thallium barium ruthenium fluoride (Tl$_2$BaRuF$_8$) (space group P2/m, monoclinic) | r²SCAN | E(VB) − E(VB−1) in the spin channel of the valence-band maximum: 0.67 eV
Ba2Pd2Au15 (space group R-3m) | r²SCAN | nearest-neighbour Pd–Pd distance: 2.73 Å | nearest-neighbour Au–Au distance: 2.76 Å | distance between the nearest barium and palladium atoms: 3.33 Å
intermetallic BaAu$_2$In$_3$ (space group C2/m, monoclinic) | r²SCAN | average Bader volume of Ba: 27.4 Å3 | average Bader volume of Au: 29.1 Å3 | average Bader volume of In: 23.2 Å3
palladium indium antimonide (Pd$_6$InSb) (space group P4/mmm, tetragonal) | r²SCAN | color coordinate L*: 85 | color coordinate a*: 0.00 | CIELAB yellow-blue coordinate b*: 3 | chroma (C*$_{ab}$): 3